Mn7Al10Pb2 (P4/nmm)
functional: r²SCAN
remark: the magnetic order is undecided
net magnetization: 0.00 μ_B/atom

tetragonal CdClF (#129)
functional: r²SCAN+rVV10
net magnetization: 0.00 μ_B/atom

RaBaO2 (Fd-3m)
functional: r²SCAN
net magnetization: 0.00 μ_B/atom

tetragonal BiPdLa (#129)
functional: r²SCAN+rVV10
net magnetization: 0.00 μ_B/atom

cubic InCa6AsO2 (#225)
functional: r²SCAN
net magnetization: 0.00 μ_B/atom

LiBa2CaH7 (P1)
functional: r²SCAN
net magnetization: 0.00 μ_B/atom

Pa3Np (Pm-3m)
functional: PBE
net magnetization: 0.00 μ_B/atom

trigonal Na2BaMgP2O8 (#147)
functional: r²SCAN
net magnetization: 0.00 μ_B/atom

trigonal PtBaRaK (#156)
functional: PBEsol
net magnetization: 0.00 μ_B/atom

NaCl-type lanthanum monoxide
functional: PBE
net magnetization: 0.00 μ_B/atom

orthorhombic AlAcO3 (#62)
functional: r²SCAN
net magnetization: 0.00 μ_B/atom

tetragonal CuKrAt (#129)
functional: r²SCAN+D4
net magnetization: 0.00 μ_B/atom

rhombohedral bismuth sulfochloride (BiSCl) (#166)
functional: r²SCAN+rVV10
net magnetization: 0.00 μ_B/atom

L12 ZrPt3 (Pm-3m)
functional: PBEsol
net magnetization: 0.00 μ_B/atom

monoclinic InAuCl6 (#5)
functional: r²SCAN+rVV10
net magnetization: 0.00 μ_B/atom

Chevrel-phase Mo6YS8 (#148)
functional: r²SCAN
net magnetization: 0.00 μ_B/atom

monoclinic InRbO (#12)
functional: optB86b-vdW
net magnetization: 0.00 μ_B/atom

rhombohedral LaCsTe2 (#166)
functional: r²SCAN+rVV10
net magnetization: 0.00 μ_B/atom

cubic La2P (#225)
functional: r²SCAN+rVV10
net magnetization: 0.00 μ_B/atom

orthorhombic LaPb2O3I (#51)
functional: r²SCAN+rVV10
net magnetization: 0.00 μ_B/atom

monoclinic Ta6AsSe (#11)
functional: r²SCAN
net magnetization: 0.00 μ_B/atom

tetragonal indium oxychloride (InOCl) (#129)
functional: HSE06+D3
net magnetization: 0.00 μ_B/atom

tetragonal Al4MgBa2Si (#99)
functional: PBE
net magnetization: 0.00 μ_B/atom

ZnIn2Te2O10 (P-421m)
functional: HSE06+D3
net magnetization: 0.00 μ_B/atom

tetragonal ZnMgO2 (#141)
functional: r²SCAN+rVV10
net magnetization: 0.00 μ_B/atom

AuCu3-type Pd3Sc
functional: r²SCAN
net magnetization: 0.00 μ_B/atom

monoclinic BiNaO2 (#15)
functional: r²SCAN+rVV10
net magnetization: 0.00 μ_B/atom

hexagonal Rh3Th7 (#186)
functional: r²SCAN
net magnetization: 0.00 μ_B/atom

orthorhombic PdTl2Se2 (#65)
functional: r²SCAN+rVV10
net magnetization: 0.00 μ_B/atom

L21 InAu2U
functional: r²SCAN
net magnetization: 0.00 μ_B/atom

Th3Au (P4/mmm)
functional: r²SCAN
net magnetization: 0.00 μ_B/atom

orthorhombic RhCe (#63)
functional: PBE
net magnetization: 0.00 μ_B/atom